Task: estimate the r²SCAN+rVV10//rev-vdW-DF2 result for Al(CH3)3 adsorbed on Al-terminated Al3Ta(110) precovered with 8.6 CH3 per nm² (1.4 nm² cell) (remark: the same calculation in rev-vdW-DF2 missed its lab check on clean surfaces; an adsorbed state may be short-lived; it may split as it lands; the layer has a lower arrangement that the search missed; it binds differently on the clean surface).
Answer: adsorption energy difference from the bare surface (positive if weaker) 0.84 eV

Q: What does optB88-vdW//rev-vdW-DF2 give for an adsorbed hydrogen atom on an iridium (111) surface already carrying 1.9 cyclopentadienyl ligands per square nanometer (1.61 nm² cell) (remark: the same calculation in rev-vdW-DF2 missed its lab check on clean surfaces; the layer has a lower arrangement that the search missed; the clean surface's cell may differ in width)?
A: The adsorption energy difference from the bare surface (positive if weaker) is -0.02 eV.

Q: What does optB88-vdW//rev-vdW-DF2 give for HI on Ru(0001) with 1.9 chd nm⁻² preadsorbed (1.59 nm² cell, chd: 1,3-cyclohexadiene) (remark: the same calculation in rev-vdW-DF2 missed its lab check on clean surfaces; an adsorbed state may be short-lived; the clean surface's cell may differ in width)?
A: The adsorption energy difference from the bare surface (positive if weaker) is 0.10 eV.

Q: What does RPBE//rev-vdW-DF2 give for AlCl₃ on Al/Ni-terminated NiAl(110) at an EtCp precoverage of 3.0 per nm² (1.64 nm² cell) (remark: the same calculation in rev-vdW-DF2 missed its lab check on clean surfaces; the clean surface's cell may differ in width; it binds differently on the clean surface)?
A: The adsorption energy difference from the bare surface (positive if weaker) is 0.62 eV.

Q: What does r²SCAN+rVV10//rev-vdW-DF2 give for CH2OH adsorbed on Rh(111) precovered with 1.3 acac per nm² (1.57 nm² cell, acac: acetylacetonate) (remark: the same calculation in rev-vdW-DF2 missed its lab check on clean surfaces; the slab's lower magnetic state isn't used; the clean surface's cell may differ in width)?
A: The adsorption energy difference from the bare surface (positive if weaker) is -0.03 eV.

Q: What does r²SCAN+rVV10//rev-vdW-DF2 give for WCl₅ adsorbed on Si-terminated tetragonal WSi₂(112) precovered with 4.8 CH₃ per nm² (1.24 nm² cell) (remark: the same calculation in rev-vdW-DF2 missed its lab check on clean surfaces; an adsorbed state may be short-lived; it binds differently on the clean surface)?
A: The adsorption energy difference from the bare surface (positive if weaker) is 2.49 eV.

Q: What does rev-vdW-DF2 give for NH₂ adsorbed on (CH₃)₃CN-precovered Mo(321) with 3.0 (CH₃)₃CN per nm² (1.67 nm² cell) (remark: this method missed its lab check on clean surfaces; the layer has a lower arrangement that the search missed; the search may have missed a lower arrangement of the layer; the clean surface's cell may differ in width)?
A: The adsorption energy difference from the bare surface (positive if weaker) is 0.20 eV.

Q: What does RPBE//rev-vdW-DF2 give for CH₃ on the Si-terminated CoSi₂(111) surface with a precoverage of 3.4 EtCp per nm² (1.49 nm² cell) (remark: the same calculation in rev-vdW-DF2 missed its lab check on clean surfaces; the layer has a lower arrangement that the search missed; the clean surface's cell may differ in width)?
A: The adsorption energy difference from the bare surface (positive if weaker) is 0.24 eV.